First-principles data

compound, symmetry, system, theory, remark, result
NiAgK2Br6 (10-10), R-3, 6.3 Å film, PBEsol, -, average nearest-neighbor distance 2.566 Å; slab thickness between the outermost nuclei 7.125 Å; shortest interatomic contact 2.260 Å
Ga2Zn2YSr, P-3m1, "neutral Ga antisite on the Y site (Ga_Y), 24-atom cell, from the pure elements", WC, doubtful: it includes the strain energy of another functional's geometry, formation enthalpy 2.42 eV
Al6P2As3Sb, Pmm2, -, PBEsol, doubtful, average electron effective mass 0.31 mₑ
Ta2ScK3O9, P-3m1, "W-for-Ta substitution (W_Ta), 25% W", PBEsol, -, mean density of states in a window of roughly ±0.4 eV centred on E_F 0.479 states/eV per atom
rhombohedral perovskite lanthanum aluminate, -, "Pb-for-Al substitution (Pb_Al), 25% Pb", vdW-DF-cx, "doubtful: the moment doesn't fit the electron count, so bands are partly filled on this k-mesh", total spin moment m_s of the cell 0.533 Bohr magnetons; largest single-site spin moment (m_max) 0.135 Bohr magnetons
Ga2CuLiSe4, I-42m, -, PBEsol+D3, -, E_form -0.66 eV/atom
Mn8WNb3, P3m1, "Cu-for-Mn substitution (Cu_Mn) (site 2 of 4), 1 in 24", r²SCAN, "doubtful: the cells may differ in a second way, such as a distortion that only some of them made, so their differences needn't come from the stated change", substitution energy E_sub 0.09 eV
BiInAu4Sb2, I4/mmm, "As-for-Bi substitution (As_Bi), 1 in 4", HSE06, -, mean density of states in a window of roughly ±0.4 eV centred on E_F 0.402 states/eV per atom